First-principles data

With DFT-HSE06, we obtain for Cr_Sn in rutile SnO₂ (charge +2, spin 1, about C2v symmetry, nucleus: Sn with 6 O at 2.05 to 2.16 Å, 3.73 Å from the atom with the most spin, mean of 4 alike) (remark: the isotropic part lacks core polarization) an isotropic ¹¹⁹Sn hyperfine coupling a of -23.0 MHz and an axial ¹¹⁹Sn hyperfine coupling b (A∥ = a + 2b) of -1.37 MHz.